{"formula": "epsilon-Ag2V4O11", "case": "C_O, 4i, frac. coords. 0.32 0 0.36, atomic μ fixed by the host's decomposition phases", "xc": "r2SCAN with HSE06 band edges", "remark": "further charges may be stable", "formation energy with Fermi level at valence band top (charge +4) [eV]": -0.32, "formation energy with Fermi level at valence band top (charge +3) [eV]": 0.94}
{"formula": "Ba3Np2O4N3", "sg": "P-1, No. 2", "xc": "r²SCAN", "net magnetic moment [μB/atom]": 0.00}